Simulation summary

## cubic PdCdAs [F-43m]
DFT-r2SCAN results
bulk modulus K: 103 GPa

## orthorhombic KCaBrCl4 [Pnma]
HSEsol results
electronic part of the relative permittivity (εel): 2.69
lowest optical phonon frequency at Γ: -34 cm⁻¹
highest zone-centre vibrational frequency including the LO shift: 322 cm⁻¹

## rhombohedral Ni2Be5Ge [R-3m]
a learned potential, harmonic, on a structure that the potential relaxed and DFT didn't results
frequency of the softest zone-centre optic mode with a machine-learning interatomic potential (negative when imaginary): 143 cm⁻¹
highest Γ-point phonon frequency without LO-TO splitting (machine-learning potential): 583 cm⁻¹
lowest vibrational wavenumber among modes that double the unit cell (machine-learned force field, negative when imaginary): 46 cm⁻¹
largest imaginary phonon frequency from a machine-learning potential (given as negative, 0 if none): 0 cm⁻¹
upper limit of the phonon spectrum predicted by an ML potential: 599 cm⁻¹
first moment of the normalised phonon DOS from a machine-learned potential: 326 cm⁻¹

## monoclinic Pb2GeS4 [P21]
r2SCAN+rVV10 results
ΔHf: -0.58 eV/atom